Calculations on H2O adsorbed on Ru(10-15) precovered with 1.2 dmbd per nm² (1.69 nm² cell, dmbd: 2,3-dimethylbutadiene) with optB88-vdW//rev-vdW-DF2 (remark: the same calculation in rev-vdW-DF2 missed its lab check on clean surfaces; the clean surface's cell may differ in width) yield a ΔΔE_ads vs. clean surface (positive = weaker binding) of 0.02 eV.